UNbN₂ (space group R3̄m) was studied in r2SCAN meta-GGA, where its heat of formation equals -1.43 eV per atom.